Calculated properties

With r²SCAN, we obtain for Mg3ZnO4 [Pm] (remark: without LO-TO splitting) a highest optical phonon frequency at Γ of 567 1/cm.
Calculations on CsCl-type PdIn (-1% equibiaxial strain in (111)) with PBEsol (remark: without LO-TO splitting) yield a highest optical phonon frequency at Γ of 156 1/cm.
Calculations on ordered CdBr1.5Cl1.5 [#5] (under 0.5 GPa pressure) with PBEsol (remark: without LO-TO splitting) yield a highest optical phonon frequency at Γ of 262 1/cm.
Calculations on Sc2S [#164] (uniaxial [1-100] strain of +2.4%) with r²SCAN (remark: without LO-TO splitting) yield a highest optical phonon frequency at Γ of 333 1/cm.
With r²SCAN, we obtain for CdAs2 [#98] (uniaxial [110] strain of -0.75%) (remark: without LO-TO splitting) a highest optical phonon frequency at Γ of 256 1/cm.
Calculations on RhGe2 [#225] with PET-OMAD-S (machine-learned potential) (remark: without LO-TO splitting) yield a highest optical phonon frequency at Γ of 186 1/cm.
Calculations on hcp Fe [#194] with PET-OMat-S (machine-learned potential) (remark: without LO-TO splitting) yield a highest optical phonon frequency at Γ of 294 1/cm.
Calculations on δ-AuSn [#194] (uniaxial [1-100] strain of +3%) with SevenNet-l3i5 (machine-learned potential) (remark: without LO-TO splitting) yield a highest optical phonon frequency at Γ of 109 1/cm.
Calculations on Ca2AlNbO6 [I4/m] with HSE06 (remark: without LO-TO splitting) yield a highest optical phonon frequency at Γ of 873 1/cm.
Calculations on GaSeS [Pmna] with PBEsol (remark: doubtful: it relaxed to a cell whose proportions differ from the given one's by over 8%; without LO-TO splitting) yield a highest optical phonon frequency at Γ of 396 1/cm.
Calculations on ordered Cd0.8Zn0.2O [#79] with MACE-MPA-0 (machine-learned potential) (remark: without LO-TO splitting) yield a highest optical phonon frequency at Γ of 407 1/cm.
Calculations on MgZrCo [Cmcm] (at 3 GPa) with PBEsol (remark: without LO-TO splitting) yield a highest optical phonon frequency at Γ of 298 1/cm.